When the band of the Si-N stretch of NH2 bonded to Si (3 modes per cell) on β-Si3N4(10-10) with 4.5 NH2 and 4.5 NH per nm² (1.3 nm² cell) is calculated with DFT (PBEsol), the average bond length for the stretching mode is 1.738 Å. When hydrogen loss from adsorbed C2H5 (C2H5* → CH3CH* + H*) on the Si/Ti-terminated C54-TiSi2(131) slab with bulk axes a < b < c is calculated with rev-vdW-DF2, the length of the breaking C-H bond in the transition state is 1.92 Å, the rigid-slab imaginary frequency at the first-order saddle point, given as a positive number is 287 cm⁻¹, the q_ads(TS), net Bader charge is -1.45 e and the ΔE_ZPE‡ for the forward reaction is -0.15 eV. When the Si_C-Al_Si complex in 4H-silicon carbide (P63mc, hexagonal) (on the quasi-cubic site of C and the quasi-cubic site of Si, net spin 0 μB at charge +1 and 1 μB at charge 0) is calculated with HISS, the generalized coordinate change ΔQ, charge states +1/0 is 1.64 amu^½ Å and the largest atomic displacement between the +1 and 0 charge states is 0.26 Å. We ran ωB97M-V/SMD//B3LYP-D4 on the aqueous oxidation of the Si-Ge bond of Si(GeH3)(OH)F-GeH3 (a cluster model of SiGe) by HO2⁻ (3 further explicit waters, etchant at 1 mol/L, an alternative to the lowest path found, multistep oxidation) (remark: this method missed its lab check; rough, as a constrained structure stands in for a saddle; ωB97M-V's barriers for Ge and SiGe are far above those from measured etch rates) and found that its free energy of activation ΔG_act (25 °C, max. rise from reactants or any prior minimum) is 43.5 kJ mol⁻¹. We ran DD-PBE0 on HSE06 geometries on the Ge_Ga-Cd_Ga complex in alpha-gallium(III) nitride (charge +1, spin 1/2, about C1 symmetry, nucleus: Ga with 4 N at 1.92 to 1.97 Å, 1.94 Å from the atom with the most spin) (remark: the isotropic part lacks core polarization) and found that its isotropic hyperfine parameter a(⁶⁹Ga) is -84.6 MHz and its ⁶⁹Ga anisotropic hyperfine parameter b (A∥ = a + 2b) is 1.59 MHz. When TaN (P-62m) (ε-phase structure, in shear on (11-20) along [0001], other stresses relaxed) is calculated with DFT (PBEsol) (remark: not checked against measurements), the engineering shear strain γ at the ideal shear strength is 17.5 %. We ran DFT (r2SCAN) on an O atom (neighbours Ga at 1.92 Å (which has 5 O), In at 2.18 Å (4 O), In at 2.35 Å (6 O), In at 2.36 Å (6 O); 4.12 Å from the defect) at an O vacancy with one H 2.5 Å away (charge 0; as H on metal; the missing O was bonded to 2 In and 2 Zn; the metals nearest to the vacant site are In at 2.3 Å, Zn at 2.4 Å, Zn at 2.4 Å, In at 2.8 Å and Zn at 2.9 Å) in InGaZnO4 in the amorphous state (remark: not checked against measurements; a learned potential made the glass; it may ionize in a larger cell; this form is never the stable one in HSE06) and found that its ¹⁷O isotropic hyperfine coupling constant is -121 MHz, its oxygen-17 principal hyperfine parameter A of smallest magnitude is -112 MHz, its intermediate-magnitude ¹⁷O A-tensor principal component is -112 MHz and its principal ¹⁷O hyperfine coupling constant of largest magnitude is -138 MHz. When rearranged bare monoclinic ZrO2(001) after adsorption of 5.6 HF/nm² (1.07 nm² supercell) is calculated with r2SCAN+rVV10 (remark: a rebuilt layer, which a real surface needn't reach), the valence band maximum of the slab's upper half relative to vacuum is -7.51 eV and the local LUMO energy in the slab's upper half (vacuum level as zero) is -2.85 eV. When NH3 adsorbed on Al-terminated D023-ZrAl3(110) is calculated with optB88-vdW//rev-vdW-DF2 (remark: the same calculation in rev-vdW-DF2 missed its lab check on binding energies), the harmonic ΔG_ads at 200 °C, 10 Pa is 0.17 eV, the harmonic ΔG_ads at 300 °C, 10 Pa is 0.38 eV and the harmonic ΔG_ads at 400 °C, 10 Pa is 0.59 eV. When atomic chlorine (one atom) on freestanding 1L 1H-WSe2 with one vacancy in the top Se sublayer (where it settles when brought in from above) is calculated with rev-vdW-DF2 on r2SCAN+rVV10 geometries, the total magnetic moment is 1 μB. We ran DFT (r2SCAN) on LiRh3 (Imm2, orthorhombic) (remark: not checked against measurements) and found that its ρ₀λ product along a (constant mean free path approximation) is 4.68 ×10⁻¹⁶ Ω m², its ρλ along the b axis at constant λ is 9.90 ×10⁻¹⁶ Ω m², its ρ₀λ product along c (constant mean free path approximation) is 6.85 ×10⁻¹⁶ Ω m² and its (ρ₀λ)_avg, average over transport directions, constant mean free path is 6.51 ×10⁻¹⁶ Ω m². When the Si_O defect in cubic indium(III) oxide (1E20 defects/cm3 of charge +4, Si shifted off its lattice site (interstitial-like, adjacent vacancy), phonon scattering by carriers not included) is calculated with PBEsol (partly with r2SCAN force constants) + T-matrix and Boltzmann transport (remark: the same calculation in r2SCAN missed its lab check on dopants that give free carriers), the lattice thermal conductivity at 300 K with defect scattering from the mass difference only is 12.8 W/mK. We ran DD-PBE0 on HSE06 geometries on the Si_Ga-O_As complex in ZB gallium(III) arsenide (charge -1, spin 1/2, about Cs symmetry, nucleus: Si with 1 O at 1.60 Å and 3 As at 2.37 to 2.50 Å, part of the defect, 3.8 Å from the atom with the most spin) (remark: this charge is never the stable one) and found that its atomic spin population (Voronoi partitioning) is 0.002 electrons. When diffusion of the pair of substitutional B and a vacancy on Si sites along the Σ11 (113)[1-10] symmetric tilt grain boundary in fluorite CoSi2 is calculated with DFT (PBEsol) (remark: not checked against measurements; a lower path may exist), the Em along [1-10] is 2.01 eV, the Em along [33-2] is 2.58 eV, the lowest-direction migration energy relative to bulk is 0.51 eV and the migration barrier in the easiest direction minus the bulk's, plus the segregation energy is -1.80 eV. When the gas-phase TS for protolytic formation of Co(OOH)(CO)3 from Co(CH2CHCH2)(CO)3 and H2O2 with release of CH3CHCH2 (on the triplet potential energy surface) is calculated with ωB97X-D3(BJ), the distance between the H and C atoms of the bond being made is 1.40 Å and the Mayer bond order of the forming H-C bond is 0.53. We ran harmonic transition-state theory on rev-vdW-DF2 on the reaction CH3NH* → CH3N* + H* on Si-terminated HfSi(210) (axes b < c < a) (remark: this method missed its lab check on barriers) and found that its decadic logarithm of the forward rate coefficient in s⁻¹ at 200 °C is 6.6, its decadic logarithm of the forward rate coefficient in s⁻¹ at 300 °C is 7.8, its decadic logarithm of the forward rate coefficient in s⁻¹ at 400 °C is 8.6 and its log10 of the backward rate constant in site⁻¹ s⁻¹ at 300 °C and unit coverages is 0.8. We ran r2SCAN on HSE06 geometries on the W_Hf-Ga_Hf complex in HZO (HfZrO4) (Pc, monoclinic) (polar orthorhombic phase, Hf and Zr in alternate (001) planes, charge -1, spin 1, about C1 symmetry, nucleus: Zr with 7 O at 2.02 to 2.31 Å, 3.41 Å from the atom with the most spin) (remark: not checked against measurements) and found that its quadrupole interaction constant eQV_zz/h for zirconium-91 is -25.2 MHz. When the V_O-W_Hf complex in monoclinic hafnia (P21/c, monoclinic) (charge 0, spin 1, on the O site with 4 Hf at a mean 2.20 Å, about C1 symmetry, nucleus: O with 2 Hf at 2.04 to 2.10 Å and 1 W at 2.06 Å, 2.06 Å from the atom with the most spin) is calculated with PBEsol on HSE06 geometries, the ¹⁷O Fermi contact term is 2.62 MHz, the anisotropic ¹⁷O hyperfine coupling constant b (A∥ = a + 2b) is -3.20 MHz, the ¹⁷O NQCC is -2.49 MHz and the atomic spin population (Voronoi partitioning) is 0.102 electrons. When an O atom (of a hydroxyl; neighbours Ga at 1.95 Å (which has 5 O), Ga at 2.18 Å (5 O); H at 0.965 Å; 0.97 Å from the defect) at interstitial H (charge -1; as a hydroxyl; nearest metals Ga at 2.6 Å, Ga at 2.7 Å, Ga at 2.8 Å, Ga at 2.9 Å and Ga at 3.0 Å) in amorphous In-Ga oxide (In:Ga = 1:5) is calculated with DFT (r2SCAN) (remark: such values missed their lab check; a learned potential made the glass; metals trap two of the electrons, and in HSE06 such forms are almost never as stable as charge +1; includes a lasting rearrangement of the glass), the ¹⁷O quadrupolar coupling constant C_Q is -7.00 MHz and the quadrupolar asymmetry parameter ηQ is 0.35. We ran ωB97M-V//ωB97X-D3(BJ) on the gas-phase oxidative addition Ir(EtCp)(CO) + H2O → IrH(EtCp)(OH)(CO) (remark: this method missed its lab check on activation energies; strong spin-orbit coupling is left out) and found that its H(TS) − H(separated reactants) at 298 K on the singlet (S = 0) surface is -29.3 kJ mol⁻¹. When interstitial H near the pseudomorphic Al0.5Ga0.5N/GaN(0001) interface (2.4 Å into the Al0.5Ga0.5N from interface 1, the Ga face, (0001), of GaN against Al0.5Ga0.5N, bonded to 1 N at charge +1, bonded to 1 Al + 2 Ga at charge -1) is calculated with hybrid DFT (HSE06) (remark: one site in one model), the total spin moment in charge state -1 is 0.00 μB, the closest-neighbor bond length of the H atom, to Al, charge state -1 is 1.755 Å and the intrinsic atomic orbital (IAO) partial charge of H in charge state -1 is -0.27 e. We ran r2SCAN+rVV10 with PBEsol's Born charges and ε∞ on the perovskite compound PbTiO3 ((111) film, +2% equibiaxial in-plane strain, Cm phase, pseudocubic axes labelled so that a ≤ b ≤ c, single-domain at 0 K and fixed strain) (remark: this method missed its lab check; the cell is polar, so this may be a frozen ferroelectric's response) and found that its lowest eigenvalue of ε(0) is 25.5, its intermediate principal static relative permittivity is 166 and its largest principal static dielectric constant is 375. When Ga on Si's site near the interface of Si3N4 on the polar faces of GaN (5.6 Å into the amorphous Si3N4 from interface 1, the Ga face, (0001), of GaN against Si3N4, at a site bonded to 4 N, Fermi level at the VBM of GaN, against α-Ga and Si) is calculated with HISS (remark: one site in one model; includes a wider rearrangement of the stack; its depth differs with its charge; a hybrid's energy for a metal is a doubtful reference; not checked against measurements), the formation energy, charge state +1 is -0.26 eV. When gaseous RuClBr2 (name: dibromochlororuthenium) is calculated with binary-encounter-Bethe (BEB) theory on G0W0 levels//ωB97X-D3(BJ) (remark: not checked against measurements), the σ_ion (total, electron impact, 70 eV) is 17.2 Å², the σ_ion (total, electron impact, 100 eV) is 16.4 Å², the σ_ion (total, electron impact, 200 eV) is 12.7 Å², the σ_ion (total, electron impact, 500 eV) is 7.32 Å² and the σ_ion (total, electron impact, 1000 eV) is 4.40 Å². We ran LAK on r2SCAN geometries on an O atom (bonded to 1 Ga and 3 Zn; 2.90 Å from the defect) at interstitial H (charge -1; as a hydroxyl; nearest metals Zn at 2.4 Å, Zn at 2.4 Å, Ga at 2.5 Å, Zn at 2.9 Å and Zn at 3.1 Å) in a-GaZnO (Ga:Zn = 1:2) (remark: such values missed their lab check; a learned potential made the glass; metals trap two of the electrons, and in HSE06 such forms are almost never as stable as charge +1; includes a lasting rearrangement of the glass; the sign means little, as η is near 1) and found that its ¹⁷O quadrupolar coupling constant C_Q is -2.95 MHz. When a surface Co atom (bonded to 9 Co, and to W of the adsorbate; 0.1 Å below the adsorbate-free surface's top heavy atom) beside intact adsorbed WCl5 on clean Co(0001) surface (1.19 nm⁻² coverage) is calculated with r2SCAN on r2SCAN+rVV10 geometries, the ground-state q_Bader(Co) is -0.09 e, the Q_Bader of Co (final state, incl. core-hole charge) is -0.16 e, the ground-state spin moment on the cobalt atom is 1.57 μB and the local spin magnetic moment on Co in the core-hole state is 0.27 μB. When the band of the bend of GeH bonded to three Ge (4 modes per cell) beside the reacting site before the step Si2H6(g) → Si2H5* + H* (at two bonded surface atoms (bare Ge and bare Ge)) on otherwise H-passivated (110) surface of Ge (1.4 nm² surface cell) is calculated with DFT (PBEsol), the intensity-weighted ⟨ν̃_harm⟩ is 543 cm⁻¹. When an O vacancy with added NH near the interface of amorphous HfO2 on amorphous InGaZn4O7 (0.6 Å into the amorphous InGaZn4O7 from interface 1) is calculated with HISS (remark: one site in one model; a nearby site is lower; a lower state of another sort isn't counted; includes a wider rearrangement of the stack; a lower structure may be missing; the passivant doesn't stay bonded at the defect; an unsure charge correction; its depth differs with its charge; not checked against measurements), the NH binding energy Eb (free-radical reference, EF at the a-InGaZn4O7 VBM, positive = bound) is 12.28 eV and the binding energy with respect to the gas-phase NH radical (positive when bound) for a Fermi level in the middle of the amorphous InGaZn4O7 band gap is 5.49 eV. We ran rev-vdW-DF2 on Ir(acac)3 adsorbed on Ir(211) precovered with 4.4 Al per nm² (1.82 nm² cell, acac: acetylacetonate) and found that its q_ads (Bader) is -1.49 e, its work-function difference between the surface with and without the adsorbate is -1.10 eV and its ω_max of the adsorbate (harmonic) is 3110 cm⁻¹. When an extra Ag atom in amorphous Si3N4 (charge -1, mean over cells' lowest sites) is calculated with DFT (r2SCAN) (remark: this method missed its lab check; a learned potential made the glass; the guest binds to a flaw of the glass in some cells), the shortest interatomic distance from Ag is 2.20 Å. When an O atom (bonded to 1 In and 3 Zn; 2.90 Å from the defect) at an O vacancy (charge +2; the missing O was bonded to 1 In and 3 Zn; nearest metals Zn at 2.1 Å, Zn at 2.1 Å, In at 2.5 Å, Zn at 2.8 Å and In at 3.3 Å) in a-InZnO (In:Zn = 1:3) is calculated with HSE06 on r2SCAN geometries (remark: such values missed their lab check; a learned potential made the glass), the ¹⁷O quadrupolar coupling constant C_Q is -1.99 MHz. We ran DFT (r2SCAN) on an O atom (bonded to 3 In; 2.62 Å from the defect) at an O vacancy with one H 4.3 Å away (charge -1; as H on metal; the missing O was bonded to 2 In and 1 Ga; the metals nearest to the vacant site are In at 1.8 Å, In at 2.0 Å, In at 2.2 Å, In at 2.3 Å and In at 3.8 Å) in amorphous In-Ga oxide (In:Ga = 2:1) (remark: such values missed their lab check; a learned potential made the glass; it may ionize in a larger cell; metals trap two of the electrons, and in HSE06 such forms are almost never as stable as charge +1) and found that its ¹⁷O quadrupolar coupling constant C_Q is 4.69 MHz and its quadrupolar asymmetry parameter ηQ is 0.63.